Computed values

Task: estimate the HSEsol result for a sheet of InSnCrF6 (P3) (1-layer-thick film).
Answer: maximum site-projected spin moment 2.873 Bohr magnetons

Task: estimate the HSE06+D3(BJ) result for a sheet of VSnPtSe6 (Cm) (2 layers).
Answer: maximum site-projected spin moment 1.441 Bohr magnetons

Task: estimate the r2SCAN result for a sheet of MgMn2Cl6 (C2/m) (2 layers) (remark: not the ground state).
Answer: maximum site-projected spin moment 4.568 Bohr magnetons

Task: estimate the PBEsol+U result for NiSe2O5 (C2/c).
Answer: maximum site-projected spin moment 1.785 Bohr magnetons

Q: What does LDA give for CrIr3 (Pm-3m)?
A: The maximum site-projected spin moment is 1.349 Bohr magnetons.

Q: What does r2SCAN+rVV10 give for the K2MnHgCl6(110) surface (P-1) (7.2 Å slab) (remark: not the ground state)?
A: The maximum site-projected spin moment is 4.406 Bohr magnetons.

Task: estimate the PBEsol result for the Cs2RbFeF6(110) surface (Fm-3m) (6.5 Å slab).
Answer: maximum site-projected spin moment 3.989 Bohr magnetons

Task: estimate the BEEF-vdW result for a Fe substitutional on Mo (site 1 of 3) in ordered MoS0.5Te1.5 (P-6m2) (1 of 12 replaced).
Answer: maximum site-projected spin moment 1.599 Bohr magnetons

Task: estimate the HSE12 result for EuZnSbF (P4/nmm).
Answer: maximum site-projected spin moment 6.875 Bohr magnetons

Q: What does LDA+U give for CaV2O5 (P21/m)?
A: The maximum site-projected spin moment is 0.978 Bohr magnetons.

Q: What does PBEsol give for the TiMnRhGe(110) surface (F-43m) (12.6 Å slab)?
A: The maximum site-projected spin moment is 2.804 Bohr magnetons.

Task: estimate the r2SCAN+D3(BJ)-ATM result for Sc6ReO12 (R-3).
Answer: maximum site-projected spin moment 0.529 Bohr magnetons

Q: What does PBEsol give for the tetragonal GdNbO4(101) surface (14.2 Å slab)?
A: The maximum site-projected spin moment is 6.881 Bohr magnetons.

Q: What does HSE06 give for ordered CaFeO2Br0.5Cl0.5 (Cm)?
A: The maximum site-projected spin moment is 4.179 Bohr magnetons.

Q: What does SCAN+rVV10 give for the Na2CrF4(010) surface (P21/c) (4.7 Å slab)?
A: The maximum site-projected spin moment is 3.683 Bohr magnetons.

Task: estimate the r2SCAN+rVV10 result for a K substitutional on Ba in BaLa2S4 (I-42d) (1 of 4 replaced).
Answer: maximum site-projected spin moment 0.078 Bohr magnetons